According to HSE06, orthorhombic CsAuCdTe<sub>2</sub> (Cmme) has a volume of 38 Å³ per atom. According to PET-OMat-S (machine-learned potential), rhombohedral MgLu<sub>2</sub>GeO<sub>6</sub> (R-3) has a volume of 11 Å³ per atom. At the LDA level, trigonal GePb<sub>2</sub>Te<sub>3</sub> (P-3m1) shows a calculated smallest direct gap of 0.501 eV. At the PBEsol level, monoclinic CdHgTeSe (Cm) shows a volume of 31 Å³ per atom.